hydroxyl-terminated hexagonal La2O3(0001) with a surface OH density of 10.0 nm⁻², F atom (bonded to 3 La of the surface) of reacted F2 (split into 2 × F (on La)), adsorbed at an areal density of 0.83/nm² / r2SCAN+rVV10 (remark: one of several forms of this termination; the surface is metastable, as it has a lower form; other products may be lower) / smallest r(F–La) to a substrate atom 2.44 Å / maximum bond length r_max(F–La_surf) 2.67 Å / vertical distance above the highest heavy atom of the adsorbate-free surface -0.7 Å